Calculated properties

1. indium(III) phosphide (F-43m), ordered alloy with bismuth at a site fraction x = 1/8 on the phosphorus sublattice, neutral In8P7Bi supercell, space group F-43m, (111)[11-2] shear, all other stress components relaxed: DFT-r2SCAN Cauchy shear stress τ under 1.4% shear deformation 0.32 GPa, Cauchy shear stress τ under 3.5% shear deformation 0.80 GPa, Cauchy shear stress τ under 7% shear deformation 1.49 GPa, Cauchy shear stress τ under 10.5% shear deformation 2.08 GPa, Cauchy shear stress τ under 14% shear deformation 2.57 GPa, Cauchy shear stress τ under 17.5% shear deformation 2.96 GPa
2. cubic cadmium telluride (F-43m), pure shear stress on the (110) plane in the [001] direction: RPBE Cauchy shear stress τ under 21% shear deformation 3.65 GPa, Cauchy shear stress τ under 24.5% shear deformation 4.22 GPa, Cauchy shear stress τ under 26.2% shear deformation 4.47 GPa, Cauchy shear stress τ under 28% shear deformation 4.62 GPa, Cauchy shear stress τ under 28.9% shear deformation 4.52 GPa, Cauchy shear stress τ under 29.8% shear deformation 1.02 GPa